Simulation summary

| Compound | Symmetry | Theory | Theoretical band gap Eg [eV] |
|---|---|---|---|
| Rb₂SiH₄ | P2₁/m | HSE06 | 3.73 |
| MnTiCl₆ | P-31m | HSE06 | 2.54 |
| SbAsO4 | P21/c | HSE06 | 4.23 |
| Ca₂MgSbAs | Cmc2₁ | HSE06 | 1.64 |
| Sr₃Ga₂Al | P2₁/c | r²SCAN | 0.00 |
| InGaPaCl₆ | P-31c | HSE06 | 3.37 |
| Fr2PuI6 | Fm-3m | r2SCAN+rVV10 | 0.61 |
| Ba₃SrRu₂O₉ | P-3m1 | HSE06 | 2.60 |
| HfTi₄Ru₅ | P4/mmm | r²SCAN | 0.00 |
| AgSO₃F | C2/m | HSE06 | 4.67 |
| La₂CdPdO₆ | P2₁/c | HSE06 | 2.95 |
| CsNpAu2Sb2 | P-3m1 | r2SCAN+rVV10 | 0.00 |